Simulation summary

When an S atom (in ClOS; bonded to O and Cl, and to O of the surface) of reacted SOCl2 (split into ClOS (on Hf and O) and Cl (on Hf)) on hydroxylated monoclinic HfO2 (-111) facet with 2.3 terminal OH and 2.3 μ-OH groups per nm² (coverage 0.76 per nm²) is calculated with HSE06 ΔSCF on r²SCAN+rVV10 geometries (remark: not checked against measurements; other products may be lower; less sure, as electrons probably drifted into a level that the hole pulls down), the S 2p3/2 BE relative to that of S coordinated to O and 2 Cl in SOCl2 vapor is -1.57 eV.